Computed values

compound; space group; functional; nearest neighbours (Sc–Cl) [Å]; nearest neighbours (V–Cl) [Å]; nearest neighbours (Na–Cl) [Å]
VScNaCl6; P-31c; r2SCAN+U; 2.50; 2.50; 2.82